Simulation summary

Compound  Symmetry  System  Functional  Result
HgGaAlO₄ (mercury gallium aluminum oxide)  R3m, No. 160  -  GGA-PBEsol  elastic constant C33 272.0 GPa; elastic constant C44 31.23 GPa
InAl₂N₃ (indium aluminum nitride)  P3m1, No. 156  V_N[0] (site 3 of 6), 48-site supercell, all Δμ = 0 relative to the elemental phases  PET-OMat-S (machine-learned potential)  defect formation energy 0.69 eV